Compound & System & Theory & Remark & Result \\
\hline
FE-phase ZrO2 (Pca21) with [Sr] = 6.25% of cation sites, compensating [V_O] = 3.12% of O sites and the dopants filling consecutive cation c-planes one by one & unstressed Zr30Sr2O62 supercell, single-domain, long axis labelled 1, positive 3 along the polarization relative to the fluorite parent phase & LDA & not checked against measurements; functionals disagree widely & e33 piezoelectric coefficient -1.22 C/m² \\
polar orthorhombic (Pca21) HfO2 with Sm on 12.5% of the cation sites and compensating vacancies on 3.12% of the O sites & no applied stress, random alloy modelled by one Hf28Sm4O62 SQS, single-domain, axis convention: 1 the longest axis, 3 parallel to P on the fluorite-referenced branch & r²SCAN & not checked against measurements & e33 piezoelectric coefficient -0.87 C/m²; e31 piezoelectric coefficient -0.86 C/m²; e32 piezoelectric coefficient -1.13 C/m²; e15 piezoelectric coefficient 0.02 C/m²; e24 piezoelectric coefficient 0.62 C/m² \\
wurtzite AlN alloyed with Lu at 41.7% of the cation sites & σ = 0, monodomain, single SQS configuration, Al28Lu20N48 & PBEsol & not checked against measurements & e33 piezoelectric coefficient 2.38 C/m²; e31 piezoelectric coefficient -0.73 C/m²; e15 piezoelectric coefficient -0.29 C/m²; substrate-clamped piezoelectric coefficient (e31,f) -2.40 C/m² \\
polar orthorhombic (Pca21) Hf0.5Zr0.5O2 with Y on 12.5% of the cation sites and compensating vacancies on 3.12% of the O sites & (001) film at -2% biaxial strain, one quasi-random Hf14Zr14Y4O62 cell, single domain, axis 1 the long one and 3 along the polarization as counted from fluorite & PBEsol & not checked against measurements & e33 piezoelectric coefficient -0.14 C/m²; e31 piezoelectric coefficient 0.69 C/m²; e32 piezoelectric coefficient -1.35 C/m²; e15 piezoelectric coefficient 0.41 C/m²; e24 piezoelectric coefficient 0.96 C/m² \\